Simulation summary

## In7N2P4As (space group R3m)
PBEsol results
bulk modulus: 73 GPa

## Fe7Al2 (space group P-3m1)
PBEsol+DMFT results
largest lasting moment of a d shell in the paramagnet: 2.215 μB
largest instantaneous moment of a d shell: 2.537 μB

## Ga3B2As5 (space group R3m)
M06-SX results
theoretical smallest direct gap: 0.964 eV

## wurtzite cadmium(II) selenide
LDA results
lowest optical phonon at the zone centre (negative if imaginary): 32.41 cm⁻¹

## CuCdInS3 (space group Cm)
PBEsol results
shear modulus (Hill average): 22.65 GPa
Young's modulus (Hill average): 61.29 GPa
Poisson's ratio (Hill average): 0.353
longitudinal speed of sound in a polycrystal: 4.536 km/s
transverse speed of sound in a polycrystal: 2.161 km/s
elastic Debye temperature: 257.9 K

## Ta5Cu (space group Cmmm)
PET-MAD-S 1.6 (machine-learned potential) results
formation energy: 0.15 eV/atom

## Co3Ni (space group Pm-3m)
LDA results
magnetic moment: 1.37 μB/atom

## Cr3N2 (space group R-3m)
PBEsol results
remark: doubtful
lowest optical phonon at the zone centre (negative if imaginary): 115.5 cm⁻¹